{"formula": "Nb₂MoAl", "sg": "Ama2", "xc": "BEEF-vdW", "volume [Å³ per atom]": 17}
{"formula": "Au₈CuGe₂", "sg": "C2/m", "xc": "PBEsol", "energy of formation [eV per atom]": 0.0}
{"formula": "L12 MnPt₃", "sg": "Pm3̄m", "case": "iron incorporated on the manganese sublattice (Fe_Mn), 1 in 8", "xc": "SOGGA", "remark": "doubtful", "density of states within about 0.4 eV of the Fermi level [states/eV per atom]": 0.787}
{"formula": "(101̄0)-oriented MgCN₂ surface", "sg": "R3̄m", "case": "4.7 Å film", "xc": "PBEsol", "surface energy [J/m²]": 1.5}
{"formula": "Ti₂PdCu₂Zn₂", "sg": "R3̄m", "case": "neutral zinc-on-palladium antisite defect (Zn_Pd), 28-atom cell", "xc": "PBEsol+DMFT", "largest lasting moment of a d shell in the paramagnet [μB]": 0.481, "largest instantaneous moment of a d shell [μB]": 1.762}
{"formula": "VOF3", "sg": "Cmc21", "case": "sheet, 1 layer", "xc": "HSE06+D3", "ionization potential [eV]": 11.5}
{"formula": "(001)-oriented PtNi₂ surface", "sg": "I4₁/amd", "case": "5.5 Å film", "xc": "MEAM (force field)", "surface energy [J/m²]": 2.1}
{"formula": "(112̄0)-oriented ordered Hg₀.₅Zn₀.₅Se₀.₂₅Te₀.₇₅ surface", "sg": "P3m1", "case": "4.4 Å film", "xc": "HSE06", "computed band gap [eV]": 2.7}